DFT results

Calculations on trigonal B3N2As (P3m1) (at 8 GPa) with DFT (PBEsol) yield a density of states within about 0.2 eV of the Fermi energy of 0.107 states/eV per atom, a Drude ħω_p (rms average over x, y and z) of 4.901 eV, an in-plane Drude plasma frequency of 5.288 eV, an ωp ∥ c of 4.015 eV, an orientation-averaged ρλ product of 17.34 10⁻¹⁶ Ω m² and an ab-plane ρ × λ of 15.47 10⁻¹⁶ Ω m².